First-principles data

a 6-atom Re cluster on bare WC(0001), ending in W, unreacted with the surface; RPBE (remark: the same calculation in r2SCAN+rVV10 missed its lab check); flat-lying to heaped or upright conversion energy: 1.28 eV
Ni2Al3 in P-3m1, interstitial I, I takes a site of Al and pushes that atom out, under 1 bar of I2, if no compound forms; PBEsol on rescaled r2SCAN geometries (remark: not checked against measurements; the lowest interstitial has a host atom off its site, which may take a high barrier to reach; in the undisturbed crystal it would dissolve less, bind to vacancies much more strongly and perhaps move faster); log₁₀ solubility of I (I/host atomic ratio) at 100 °C: -55.3; log₁₀ solubility of I (I/host atomic ratio) at 400 °C: -32.6; log₁₀ solubility of I (I/host atomic ratio) at 800 °C: -21.9
macedonite (lead titanate), P_O, Wyckoff 2c, CN = 2 (Ti), d_avg = 1.97 Å; r2SCAN with HSE06 band edges (remark: this method missed its lab check); highest stable charge q: 7 e; q_min (lowest stable charge state): -1 e
a shorted capacitor of polar (Pca21) Hf0.5Zr0.5O2 (001) between Si-ended CoSi2(001) electrodes, 8 cation planes thick, ordered alloy, fluorite-type CoSi2 strained to fit the film, abrupt single-domain model, polarization counted from cubic fluorite, with 1/2 H added for each outermost cation at its top interface, polarized away from the top interface; r2SCAN+rVV10 (remark: not checked against measurements; the electrode is strained by up to 5.1%); internal electric field along the film normal (positive along the polarization): 0.8 MV/cm